Simulation summary

tetragonal Zn<sub>2</sub>Pd<sub>4</sub>HfMg (P4/mmm) was studied in r²SCAN, where its states at Fermi level with spin-orbit coupling equals 0.43 per eV per atom.

Within r²SCAN, monoclinic SnZnY<sub>2</sub> (P2<sub>1</sub>/m) is found to have a states at Fermi level with spin-orbit coupling of 0.67 per eV per atom.

Within r²SCAN, rhombohedral Pd<sub>4</sub>Th<sub>3</sub> (R-3) is found to have a states at Fermi level with spin-orbit coupling of 0.67 per eV per atom.

monoclinic Tl<sub>3</sub>AgBa<sub>2</sub> (Cm) was studied in r²SCAN, where its states at Fermi level with spin-orbit coupling equals 0.55 per eV per atom.

rhombohedral Al<sub>2</sub>ZnAu<sub>4</sub>La (R-3m) was studied in r²SCAN, where its states at Fermi level with spin-orbit coupling equals 0.38 per eV per atom.

Within r²SCAN, InSn2S3 (Immm) is found to have a states at Fermi level with spin-orbit coupling of 0.22 per eV per atom.

Within r²SCAN, Y2Ga2Sn (Cmmm) is found to have a states at Fermi level with spin-orbit coupling of 0.47 per eV per atom.

Within r²SCAN, tetragonal Ga<sub>2</sub>Pt<sub>9</sub>Ta (P4/mmm) is found to have a states at Fermi level with spin-orbit coupling of 0.39 per eV per atom.

monoclinic PtPd<sub>2</sub>Sc<sub>8</sub> (C2/m) was studied in r²SCAN, where its states at Fermi level with spin-orbit coupling equals 0.70 per eV per atom.

tetragonal Pt<sub>2</sub>RhCo (P4mm) was studied in r²SCAN, where its states at Fermi level with spin-orbit coupling equals 0.88 per eV per atom and its cohesive energy with spin-orbit coupling equals 5.10 eV/atom.

tetragonal Sn<sub>4</sub>TeSe<sub>4</sub> (I4/m) was studied in r²SCAN+rVV10, where its states at Fermi level with spin-orbit coupling equals 0.42 per eV per atom.

hexagonal ZnPtMg (P-6m2) was studied in r²SCAN, where its states at Fermi level with spin-orbit coupling equals 0.27 per eV per atom and its cohesive energy with spin-orbit coupling equals 3.38 eV/atom.

Within r²SCAN+rVV10, La4BiTe3 (Cmmm) is found to have a states at Fermi level with spin-orbit coupling of 0.56 per eV per atom.

cubic Au<sub>2</sub>AgPd (Fm-3m) was studied in r²SCAN, where its states at Fermi level with spin-orbit coupling equals 0.29 per eV per atom.

tetragonal PtYB<sub>4</sub> (I4/mmm) was studied in r²SCAN, where its states at Fermi level with spin-orbit coupling equals 0.18 per eV per atom and its cohesive energy with spin-orbit coupling equals 6.33 eV/atom.

hexagonal GaAu<sub>2</sub>Mg<sub>3</sub>Y<sub>3</sub> (P-62m) was studied in r²SCAN, where its states at Fermi level with spin-orbit coupling equals 0.67 per eV per atom.

Within r²SCAN, orthorhombic Sc<sub>3</sub>BBi (Cmmm) is found to have a states at Fermi level with spin-orbit coupling of 0.47 per eV per atom.

Within r²SCAN, Sr2Au5Sn3 (Ibam) is found to have a states at Fermi level with spin-orbit coupling of 0.38 per eV per atom.

orthorhombic BiBa<sub>2</sub>As<sub>2</sub> (Immm) was studied in r²SCAN+rVV10, where its states at Fermi level with spin-orbit coupling equals 0.38 per eV per atom.

W2Fe21B6 (Fm-3m) was studied in r²SCAN, where its states at Fermi level with spin-orbit coupling equals 0.44 per eV per atom and its cohesive energy with spin-orbit coupling equals 5.25 eV/atom.

hexagonal Pd<sub>6</sub>SrSb<sub>4</sub> (P-6m2) was studied in r²SCAN, where its states at Fermi level with spin-orbit coupling equals 0.40 per eV per atom.

trigonal Ga<sub>2</sub>Pt<sub>2</sub>YLi (P-3m1) was studied in r²SCAN, where its states at Fermi level with spin-orbit coupling equals 0.41 per eV per atom.

Within r²SCAN, cubic Ni<sub>7</sub>Hf<sub>4</sub>Ge<sub>6</sub> (Im-3m) is found to have a states at Fermi level with spin-orbit coupling of 0.74 per eV per atom.

monoclinic Zn<sub>11</sub>CoHf (C2/m) was studied in r²SCAN, where its states at Fermi level with spin-orbit coupling equals 0.33 per eV per atom and its cohesive energy with spin-orbit coupling equals 2.17 eV/atom.

orthorhombic CrBeNaTe<sub>3</sub> (Cmcm) was studied in r²SCAN+rVV10, where its states at Fermi level with spin-orbit coupling equals 0.15 per eV per atom.

trigonal Al<sub>2</sub>Au<sub>3</sub>CuZr<sub>2</sub> (P3m1) was studied in r²SCAN, where its states at Fermi level with spin-orbit coupling equals 0.50 per eV per atom.

Within r²SCAN, trigonal W<sub>2</sub>Ta (P-3m1) is found to have a states at Fermi level with spin-orbit coupling of 0.40 per eV per atom and a cohesive energy with spin-orbit coupling of 7.66 eV/atom.

Within r²SCAN, tetragonal Pt<sub>9</sub>MnTa<sub>2</sub> (P4/mmm) is found to have a states at Fermi level with spin-orbit coupling of 0.09 per eV per atom and a cohesive energy with spin-orbit coupling of 6.06 eV/atom.

Within r²SCAN, tetragonal Pt<sub>5</sub>Pd<sub>2</sub>Co (I4/mmm) is found to have a states at Fermi level with spin-orbit coupling of 1.08 per eV per atom.

Within r²SCAN, tetragonal CoAcGeH (P4/nmm) is found to have a states at Fermi level with spin-orbit coupling of 0.40 per eV per atom.

triclinic Os<sub>2</sub>Y<sub>3</sub>O<sub>10</sub> (P-1) was studied in r²SCAN, where its states at Fermi level with spin-orbit coupling equals 0.11 per eV per atom and its cohesive energy with spin-orbit coupling equals 6.26 eV/atom.

Within r²SCAN, Ta2NbSb (P42/mmc) is found to have a states at Fermi level with spin-orbit coupling of 0.28 per eV per atom.